crystal; space group; system; functional; surface formation energy [J/m²]
CaZn2P2; P-3m1; (0001) surface; r2SCAN; 0.6